DFT results

crystal & case & method & remark & result \\
\hline
SrHfO3 perovskite with 1 Ca on Hf sites and 1 oxygen vacancy per 8 f.u. & most stable configuration found, fully relaxed, P1 symmetry, pseudocubic a ≤ b ≤ c & LDA & not checked against measurements; includes local shifts around the defects & mean polar displacement Δ_Hf along a 0.031 angstrom; mean Hf polar displacement along the b axis 0.008 angstrom; c component of the average Hf polar displacement 0.007 angstrom \\
perovskite-type SrHfO3 co-doped on the O sublattice with 1 N and 1 F per 8 formula units & most stable configuration found, fully relaxed, P1 symmetry, pseudocubic a ≤ b ≤ c & LDA & not checked against measurements; includes local shifts around the defects & mean polar displacement Δ_Hf along a 0.009 angstrom; mean Hf polar displacement along the b axis 0.008 angstrom; c component of the average Hf polar displacement 0.001 angstrom; ionic contribution to the polarization based on formal charges 1.6 μC/cm² \\
SrHfO3 perovskite with 2 Sc on Hf sites and 1 oxygen vacancy per 8 f.u. & lowest-energy ordering sampled, stress-free Pm structure, pseudocubic axes labeled so that a ≤ b ≤ c & r²SCAN+rVV10 & not checked against measurements; includes local shifts around the defects & mean polar displacement Δ_Hf along a 0.000 angstrom; mean Hf polar displacement along the b axis 0.021 angstrom; c component of the average Hf polar displacement 0.015 angstrom; ionic contribution to the polarization based on formal charges 2.1 μC/cm² \\